Relaxed structures from a DFT study of Al(dmap)I2 adsorbed on Al/Cu-terminated θ-CuAl2(101)

They can include metastable forms and reference structures, such as a clean host or a free molecule. Learned potentials proposed many of the starting structures, and made any amorphous part.

A slab (Al65C5Cu32H12I2NO), relaxed in rev-vdW-DF2 with the first 40 atoms held:
118
Lattice="14.366 0 0 -5.9777 13.0633 0 0 0 25" pbc="T T F"
Al 4.841 0.175 6
Al 9.481 1.808 6
Al -0.245 3.441 6
Al 4.395 5.074 6
Al 9.035 6.707 6
Al -0.691 8.339 6
Al 3.949 9.972 6
Al 8.589 11.605 6
Cu 0.677 1.055 6.348
Cu 5.317 2.688 6.348
Cu 9.958 4.321 6.348
Cu 0.232 5.954 6.348
Cu 4.872 7.587 6.348
Cu 9.512 9.22 6.348
Cu -0.214 10.852 6.348
Cu 4.426 12.485 6.348
Al 12.49 0.901 6.696
Al 2.764 2.534 6.696
Al 7.404 4.167 6.696
Al -2.322 5.8 6.696
Al 2.318 7.433 6.696
Al 6.958 9.066 6.696
Al -2.768 10.699 6.696
Al 1.872 12.332 6.696
Al 7.045 1.556 7.896
Al 11.685 3.189 7.896
Al 1.959 4.822 7.896
Al 6.599 6.455 7.896
Al -3.127 8.088 7.896
Al 1.513 9.721 7.896
Al 6.153 11.353 7.896
Al -3.573 12.986 7.896
Cu 4.492 1.402 8.244
Cu 9.132 3.035 8.244
Cu -0.594 4.668 8.244
Cu 4.046 6.301 8.244
Cu 8.686 7.934 8.244
Cu -1.04 9.567 8.244
Cu 3.6 11.2 8.244
Cu 8.24 12.833 8.244
Al 10.033 0.651 8.583
Al 0.311 2.267 8.591
Al 4.954 3.921 8.575
Al 9.586 5.544 8.585
Al -0.093 7.173 8.63
Al 4.503 8.823 8.568
Al 9.122 10.437 8.578
Al -0.596 12.077 8.585
Al 7.389 4.13 9.748
Al -2.795 10.628 9.723
Al 1.839 12.304 9.737
Al 12.454 0.841 9.768
Al 2.749 2.512 9.753
Al -2.348 5.745 9.763
Al 2.354 7.408 9.839
Al 6.937 9.023 9.754
Cu 8.273 1.738 10.145
Cu -1.48 3.359 10.138
Cu 3.188 5.017 10.15
Cu 7.82 6.633 10.14
Cu -1.9 8.251 10.137
Cu 7.374 11.528 10.147
Cu 3.639 0.11 10.179
Cu 2.743 9.911 10.182
Al 5.724 1.558 10.505
Al 10.35 3.157 10.501
Al 0.614 4.764 10.459
Al 5.27 6.438 10.524
Al 9.908 8.041 10.498
Al 0.185 9.696 10.525
Al 4.831 11.359 10.504
Al -4.903 12.899 10.49
Al 0.243 2.197 11.518
Al 4.516 8.791 11.543
Al 4.885 3.873 11.621
Al -0.236 7.105 11.612
Al 9.056 10.351 11.641
Al -0.646 12.023 11.64
Al 9.953 0.595 11.659
Al 9.492 5.474 11.652
Cu 7.414 0.394 12.034
Cu 12.074 1.981 12.037
Cu 2.339 3.629 12.002
Cu 6.979 5.264 12.03
Cu -2.761 6.864 12.03
Cu 6.553 10.165 12.047
Cu -3.19 11.704 11.959
Cu 1.882 8.548 12.088
Al 2.695 1.162 12.304
Al 7.418 2.884 12.347
Al 11.989 4.471 12.345
Al 2.178 6.023 12.332
Al 6.978 7.77 12.346
Al -2.792 9.342 12.346
Al 1.886 11.098 12.307
Al 6.489 12.654 12.363
O 2.907 1.402 14.161
Al 2.925 3.277 14.24
H 0.151 2.07 14.426
I 2.94 7.547 14.458
H -0.127 3.803 14.709
H 1.365 0.227 14.896
H -2.573 11.912 14.974
C 0.174 2.861 15.187
C 2.303 0.678 15.27
I 5.029 3.938 15.569
N 1.541 3.009 15.753
C -2.743 12.654 15.768
H -0.54 2.61 15.989
H 4.201 0.023 16.064
H 1.222 5.027 16.302
C 2.004 1.721 16.355
H -3.186 12.135 16.632
C 1.514 4.082 16.78
H 2.928 1.943 16.911
H 1.245 1.342 17.06
H 2.514 4.199 17.214
H 0.785 3.83 17.567

A slab (Al65C5Cu32H12I2NO), relaxed in rev-vdW-DF2 with the first 40 atoms held:
118
Lattice="14.366 0 0 -5.9777 13.0633 0 0 0 25" pbc="T T F"
Al 4.841 0.175 6
Al 9.481 1.808 6
Al -0.245 3.441 6
Al 4.395 5.074 6
Al 9.035 6.707 6
Al -0.691 8.339 6
Al 3.949 9.972 6
Al 8.589 11.605 6
Cu 0.677 1.055 6.348
Cu 5.317 2.688 6.348
Cu 9.958 4.321 6.348
Cu 0.232 5.954 6.348
Cu 4.872 7.587 6.348
Cu 9.512 9.22 6.348
Cu -0.214 10.852 6.348
Cu 4.426 12.485 6.348
Al 12.49 0.901 6.696
Al 2.764 2.534 6.696
Al 7.404 4.167 6.696
Al -2.322 5.8 6.696
Al 2.318 7.433 6.696
Al 6.958 9.066 6.696
Al -2.768 10.699 6.696
Al 1.872 12.332 6.696
Al 7.045 1.556 7.896
Al 11.685 3.189 7.896
Al 1.959 4.822 7.896
Al 6.599 6.455 7.896
Al -3.127 8.088 7.896
Al 1.513 9.721 7.896
Al 6.153 11.353 7.896
Al -3.573 12.986 7.896
Cu 4.492 1.402 8.244
Cu 9.132 3.035 8.244
Cu -0.594 4.668 8.244
Cu 4.046 6.301 8.244
Cu 8.686 7.934 8.244
Cu -1.04 9.567 8.244
Cu 3.6 11.2 8.244
Cu 8.24 12.833 8.244
Al 10.034 0.653 8.583
Al 0.291 2.27 8.589
Al 4.946 3.911 8.591
Al 9.601 5.541 8.586
Al -0.158 7.175 8.611
Al 4.507 8.817 8.565
Al 9.145 10.434 8.6
Al -0.567 12.093 8.576
Al 2.744 2.476 9.735
Al 2.301 7.411 9.748
Al 6.932 9.006 9.742
Al -2.778 10.696 9.697
Al 12.467 0.846 9.769
Al 7.388 4.106 9.765
Al -2.354 5.738 9.801
Al 1.86 12.299 9.755
Cu 3.643 0.099 10.14
Cu -1.46 3.354 10.146
Cu 7.834 6.617 10.143
Cu 2.74 9.916 10.128
Cu 7.374 11.524 10.132
Cu 8.274 1.721 10.16
Cu 3.192 5.018 10.188
Cu -1.923 8.284 10.212
Al 5.727 1.508 10.511
Al 10.376 3.112 10.49
Al 0.621 4.758 10.518
Al 5.299 6.416 10.507
Al 9.908 8.046 10.489
Al 0.184 9.725 10.503
Al 4.824 11.328 10.514
Al -4.897 12.958 10.487
Al -0.156 7.129 11.537
Al 0.225 2.195 11.637
Al 9.519 5.431 11.589
Al 4.459 8.749 11.568
Al 9.054 10.389 11.63
Al 9.96 0.566 11.664
Al 4.878 3.83 11.659
Al -0.685 12.014 11.688
Cu 12.072 1.943 12.049
Cu 2.343 3.573 11.973
Cu 6.99 5.237 12.037
Cu 1.936 8.556 12
Cu 6.547 10.135 12.014
Cu -3.212 11.815 12.01
Cu 7.426 0.335 12.051
Cu -2.73 6.827 12.088
Al 2.766 1.216 12.348
Al 6.987 7.748 12.348
Al -2.804 9.471 12.282
Al 6.522 12.629 12.348
Al 7.387 2.841 12.358
Al 11.997 4.405 12.362
Al 2.297 6.094 12.366
Al 1.848 11.012 12.36
O 2.582 6.431 14.21
Al 2.69 8.304 14.203
I -3.435 8.021 14.485
H 1.53 3.936 14.604
H -0.009 7.192 14.58
H 0.253 5.128 14.948
H -0.297 8.911 14.924
C 1.204 4.713 15.313
C 0.049 7.964 15.356
I 4.854 9.041 15.411
C 2.285 5.768 15.47
H 3.216 5.277 15.802
N 1.449 8.132 15.831
H -0.605 7.688 16.199
H 1.019 4.228 16.284
H 1.155 10.178 16.274
C 1.956 6.889 16.492
C 1.473 9.264 16.794
H 2.872 7.176 17.026
H 1.212 6.537 17.228
H 2.491 9.403 17.174
H 0.779 9.061 17.626

A slab (Al65C5Cu32H12I2NO), relaxed in rev-vdW-DF2 with the first 40 atoms held:
118
Lattice="14.366 0 0 -5.9777 13.0633 0 0 0 25" pbc="T T F"
Al 4.841 0.175 6
Al 9.481 1.808 6
Al -0.245 3.441 6
Al 4.395 5.074 6
Al 9.035 6.707 6
Al -0.691 8.339 6
Al 3.949 9.972 6
Al 8.589 11.605 6
Cu 0.677 1.055 6.348
Cu 5.317 2.688 6.348
Cu 9.958 4.321 6.348
Cu 0.232 5.954 6.348
Cu 4.872 7.587 6.348
Cu 9.512 9.22 6.348
Cu -0.214 10.852 6.348
Cu 4.426 12.485 6.348
Al 12.49 0.901 6.696
Al 2.764 2.534 6.696
Al 7.404 4.167 6.696
Al -2.322 5.8 6.696
Al 2.318 7.433 6.696
Al 6.958 9.066 6.696
Al -2.768 10.699 6.696
Al 1.872 12.332 6.696
Al 7.045 1.556 7.896
Al 11.685 3.189 7.896
Al 1.959 4.822 7.896
Al 6.599 6.455 7.896
Al -3.127 8.088 7.896
Al 1.513 9.721 7.896
Al 6.153 11.353 7.896
Al -3.573 12.986 7.896
Cu 4.492 1.402 8.244
Cu 9.132 3.035 8.244
Cu -0.594 4.668 8.244
Cu 4.046 6.301 8.244
Cu 8.686 7.934 8.244
Cu -1.04 9.567 8.244
Cu 3.6 11.2 8.244
Cu 8.24 12.833 8.244
Al 10.029 0.654 8.57
Al 0.315 2.278 8.585
Al 4.945 3.917 8.588
Al 9.596 5.546 8.584
Al -0.145 7.186 8.577
Al 4.493 8.811 8.599
Al 9.139 10.443 8.583
Al -0.596 12.06 8.594
Al 12.471 0.845 9.703
Al 7.394 4.125 9.746
Al 2.292 7.372 9.736
Al 1.844 12.338 9.713
Al 2.742 2.487 9.768
Al -2.339 5.76 9.75
Al 6.935 9.015 9.757
Al -2.797 10.638 9.768
Cu 3.611 0.091 10.139
Cu 3.182 4.996 10.145
Cu 7.814 6.629 10.146
Cu -1.908 8.256 10.146
Cu 7.364 11.515 10.127
Cu 8.305 1.732 10.177
Cu -1.447 3.397 10.161
Cu 2.746 9.927 10.185
Al 5.687 1.539 10.466
Al 10.362 3.105 10.534
Al 0.643 4.809 10.507
Al 5.274 6.411 10.506
Al 9.914 8.056 10.5
Al 0.172 9.662 10.515
Al -4.905 12.941 10.507
Al 4.756 11.469 10.598
Al 0.277 2.222 11.619
Al 9.495 5.485 11.583
Al 4.449 8.749 11.607
Al -0.689 11.997 11.602
Al 4.838 3.868 11.667
Al -0.241 7.096 11.677
Al 9.057 10.375 11.656
Cu 12.167 1.969 11.932
Cu 7.333 0.367 11.975
Al 9.951 0.712 12.031
Cu 2.34 3.611 12.048
Cu 6.977 5.243 12.038
Cu -2.738 6.841 12.013
Cu 1.892 8.474 11.972
Cu 6.526 10.153 12.018
Cu -3.2 11.762 12.038
Al 2.772 1.209 12.35
Al 7.278 2.838 12.307
Al 6.949 7.757 12.349
Al 1.909 11.086 12.267
Al 6.622 12.664 12.283
Al 2.293 6.1 12.362
Al -2.786 9.356 12.355
Al 11.799 4.429 12.52
O 9.715 1.082 13.944
H 11.64 1.701 14.145
Al 7.977 0.56 14.23
H 9.462 3.458 14.484
N 11.421 4.184 14.688
C 10.728 1.714 14.777
H 9.975 5.736 14.766
H -1.244 2.921 14.941
H -2.7 6.285 14.885
I 2.37 10.94 14.983
C 10.364 3.182 15.055
H -0.922 4.667 15.06
C 10.96 5.502 15.193
C -1.638 3.873 15.319
H 5.291 12.919 15.733
C 10.982 0.879 16.017
H 10.125 3.319 16.126
I 6.968 1.645 16.3
H 10.886 5.475 16.294
H -1.742 3.825 16.416
H 11.802 1.317 16.606
H 10.088 0.834 16.657

A slab (Al65C5Cu32H12I2NO), relaxed in rev-vdW-DF2 with the first 40 atoms held:
118
Lattice="14.366 0 0 -5.9777 13.0633 0 0 0 25" pbc="T T F"
Al 4.841 0.175 6
Al 9.481 1.808 6
Al -0.245 3.441 6
Al 4.395 5.074 6
Al 9.035 6.707 6
Al -0.691 8.339 6
Al 3.949 9.972 6
Al 8.589 11.605 6
Cu 0.677 1.055 6.348
Cu 5.317 2.688 6.348
Cu 9.958 4.321 6.348
Cu 0.232 5.954 6.348
Cu 4.872 7.587 6.348
Cu 9.512 9.22 6.348
Cu -0.214 10.852 6.348
Cu 4.426 12.485 6.348
Al 12.49 0.901 6.696
Al 2.764 2.534 6.696
Al 7.404 4.167 6.696
Al -2.322 5.8 6.696
Al 2.318 7.433 6.696
Al 6.958 9.066 6.696
Al -2.768 10.699 6.696
Al 1.872 12.332 6.696
Al 7.045 1.556 7.896
Al 11.685 3.189 7.896
Al 1.959 4.822 7.896
Al 6.599 6.455 7.896
Al -3.127 8.088 7.896
Al 1.513 9.721 7.896
Al 6.153 11.353 7.896
Al -3.573 12.986 7.896
Cu 4.492 1.402 8.244
Cu 9.132 3.035 8.244
Cu -0.594 4.668 8.244
Cu 4.046 6.301 8.244
Cu 8.686 7.934 8.244
Cu -1.04 9.567 8.244
Cu 3.6 11.2 8.244
Cu 8.24 12.833 8.244
Al 10.034 0.651 8.583
Al 0.311 2.266 8.594
Al 4.953 3.921 8.576
Al 9.587 5.544 8.586
Al -0.094 7.173 8.629
Al 4.503 8.823 8.568
Al 9.122 10.437 8.577
Al -0.594 12.076 8.583
Al 7.39 4.13 9.748
Al -2.796 10.627 9.722
Al 1.841 12.305 9.736
Al 12.455 0.842 9.769
Al 2.749 2.513 9.754
Al -2.347 5.743 9.764
Al 2.352 7.408 9.838
Al 6.937 9.023 9.754
Cu 8.275 1.738 10.145
Cu -1.476 3.357 10.139
Cu 7.821 6.632 10.14
Cu -1.902 8.251 10.137
Cu 7.375 11.529 10.147
Cu 3.642 0.106 10.172
Cu 3.187 5.017 10.152
Cu 2.744 9.912 10.181
Al 5.725 1.557 10.504
Al 10.354 3.156 10.503
Al 0.615 4.76 10.461
Al 5.27 6.438 10.524
Al 9.908 8.041 10.499
Al 0.187 9.694 10.524
Al 4.831 11.36 10.504
Al -4.901 12.904 10.495
Al 0.252 2.195 11.529
Al 4.517 8.792 11.542
Al 4.887 3.874 11.618
Al -0.237 7.105 11.608
Al 9.057 10.352 11.639
Al -0.644 12.021 11.633
Al 9.954 0.596 11.66
Al 9.495 5.473 11.653
Cu 7.414 0.395 12.034
Cu 12.079 1.981 12.039
Cu 2.338 3.629 12.01
Cu 6.981 5.264 12.029
Cu -2.761 6.864 12.031
Cu 6.554 10.165 12.046
Cu -3.189 11.704 11.957
Cu 1.881 8.551 12.087
Al 2.746 1.167 12.288
Al 7.42 2.884 12.348
Al 11.999 4.472 12.35
Al 2.175 6.025 12.332
Al 6.979 7.77 12.346
Al -2.793 9.342 12.347
Al 1.89 11.1 12.305
Al 6.492 12.654 12.362
O 3.057 1.4 14.127
Al 2.973 3.27 14.235
H 0.316 1.817 14.459
I 2.902 7.557 14.463
H -0.118 3.517 14.747
H 1.696 0.063 14.936
H -2.1 11.991 14.937
C 0.277 2.607 15.22
C 2.589 0.624 15.267
I 5.048 4.032 15.56
C -2.315 12.722 15.729
N 1.633 2.881 15.765
H 4.586 0.204 15.97
H -0.399 2.292 16.033
H 1.143 4.862 16.317
C 2.218 1.639 16.359
H -2.652 12.171 16.621
C 1.527 3.949 16.792
H 3.126 1.942 16.901
H 1.506 1.195 17.076
H 2.519 4.155 17.21
H 0.836 3.635 17.591
